Calculated properties

At the ωB97X-D3(BJ) level, gaseous Zn(vinyl)2⁺ (doublet, cation of: divinylzinc) shows a shortest center-to-ligand Zn-C distance of 1.906 Å, a longest Zn–C distance from the central atom to a ligand of 2.064 Å and a θ_C-Zn-C of 177 degrees.

According to r2SCAN+rVV10, enol-form Hacac on the clean Cu(111) surface (not dissociated, surface concentration 1.14E14 cm-2) has a net charge of the adsorbed species by Bader partitioning of -0.07 e and an adsorbate-induced work function change of -1.22 eV.

At the r2SCAN on HSE06 geometries level, a Sn_Hf center in baddeleyite-type HfO2 (charge +1, spin 1/2, about C1 symmetry, nucleus: O with 3 Hf at 2.04 to 2.20 Å, 2.65 Å from the atom with the most spin) shows a quadrupolar coupling constant χ of oxygen-17 of -2.03 MHz and a Voronoi spin population of the atom of 0.105 electrons.

At the RPBE//rev-vdW-DF2 level, the surface reaction RhF6* + Zn* ⟶ RhF5* + ZnF* on the Rh(111) slab (remark: this method puts whole depositions too far uphill) shows a ΔE_r (each adsorbed species calculated separately) of -1.59 eV.

At the DFT (PBEsol) level, W_5 on clean β-Si3N4(0001) (most favorable adsorption geometry found, cluster unreacted with the surface) (remark: the same calculation in r2SCAN+rVV10 missed its lab check; an atom lies within the surface; rests on an intact structure that is metastable against reacting with the surface; the surface is metastable, as it has a lower form; the flat form isn't level) shows an energy cost of dividing into two surface-bound clusters with 3 and 2 atoms of -1.30 eV.

At the binary-encounter-Bethe (BEB) theory on Hartree-Fock orbitals with an ωB97M-V threshold level, gaseous SnMe3(NEt2) (name: (diethylamido)trimethyltin) (remark: not checked against measurements) shows a total EI cross section (8 eV) of 0.121 Å², a total EI cross section (10 eV) of 0.577 Å², a total EI cross section (12 eV) of 1.35 Å², a total EI cross section (15 eV) of 3.36 Å², a total EI cross section (20 eV) of 9.23 Å² and a total EI cross section (30 eV) of 17.7 Å².

According to ωB97M-V//ωB97X-D3(BJ), the gas-phase dissociative ionization e⁻ + tBuNH2 → CH3C(CH2)(CH3)NH2 + H⁺ + 2 e⁻ (parent molecule: tert-butylamine) has a thermodynamic threshold energy at 0 K of 17.77 eV.

At the rev-vdW-DF2 level, the reaction Ru(acac)3* → Ru(acac)2* + acac* on Ru(0001) precovered with 0.6 acac per nm² (1.59 nm² cell, acac: acetylacetonate) (remark: the barrier may be too high, as the path starts above the reactants' lowest state; DFT didn't follow the whole path) shows a r(Ru···O) of the scissile bond in the transition structure of 2.08 Å, a magnitude of the TS imaginary frequency with the slab atoms held fixed of 47 cm-1, a q_Bader(ads) at the TS of -1.35 e and a change in forward activation energy on including zero-point energy of 0.00 eV.